DFT results

Compound	Symmetry	Functional	Incompressibility [GPa]
CdHg₄SeS₃Te	C222, No. 21	Stillinger-Weber (force field)	57
SrY2Ni4Ga2	C2/m	GGA-PBEsol	91
Hg₂ZnSeTe₂	Cm, No. 8	Stillinger-Weber (force field)	50
AgRhAl4Cu4	P4/m	PET-MAD-S 1.6 (machine-learned potential)	132